{"compound": "Ge5Si2", "space_group": "Imma", "method": "r2SCAN+SOC", "computed widest gap near the Fermi level [eV]": 0.533, "computed gap between filled and empty levels [eV]": 0.533}
{"compound": "Zr6C3N2(110) slab", "space_group": "C2/m", "system": "14.1 Å slab", "method": "DFT (PBEsol)", "surface energy [J/m²]": 2.64}
{"compound": "IrCo3Ni", "space_group": "Cm", "method": "PET-OMat-S (machine-learned potential)", "bulk modulus [GPa]": 213}
{"compound": "Ba2ZnBi2", "space_group": "Cmc2_1", "system": "Te at the Bi position (8-fold site), on 1 of 12 sublattice sites", "method": "HSE06 hybrid DFT", "remark": "doubtful", "substitution energy [eV]": -1.27}
{"compound": "Hf2CoNi2Si4", "space_group": "P3m1", "system": "neutral Hf-site vacancy (next to 3 Co), calculated in a cell of 36 atoms", "method": "DFT (PBEsol)", "density of states within about 0.4 eV of the Fermi level [states/eV per atom]": 0.530}
{"compound": "SrPd4Si2", "space_group": "P42/mnm", "system": "neutral Sr vacancy, 28-atom cell", "method": "HSE06 hybrid DFT", "density of states within about 0.4 eV of the Fermi level [states/eV per atom]": 0.342}
{"compound": "Cu4Sn3Pb5", "space_group": "P-43m", "method": "HSE06 hybrid DFT", "remark": "doubtful", "density of states within about 0.4 eV of the Fermi level [states/eV per atom]": 0.531}
{"compound": "Mg5Sc4", "space_group": "I4/mmm", "system": "(100) surface, 9.4 Å film", "method": "DFT (PBEsol)", "density of states within about 0.2 eV of the Fermi level [states/eV per atom]": 1.160}
{"compound": "HfTa2MoC3(11-20) slab", "space_group": "R3m", "system": "4.7 Å slab", "method": "r2SCAN meta-GGA", "surface energy [J/m²]": 3.35}
{"compound": "WCoGe", "space_group": "Pnma", "method": "HSE06 hybrid DFT", "volume [Å³ per atom]": 13.1}
{"compound": "Rb2MnHgCl6", "space_group": "Fm-3m", "system": "(100) surface, 14.4 Å film", "method": "DFT-LDA", "remark": "not the ground state", "net magnetic moment [μB per atom]": 0.50}
{"compound": "CrPd8", "space_group": "I4/mmm", "method": "r2SCAN meta-GGA", "remark": "not the ground state", "lowest optical phonon at the zone centre (negative if imaginary) [cm⁻¹]": 110.2}